First-principles data

With DFT (r2SCAN), we obtain for defect chalcopyrite zinc thiogallate (I-4, No. 82) (+1% biaxial strain parallel to (001)) an average volume per atom of 21.1 Å3/atom.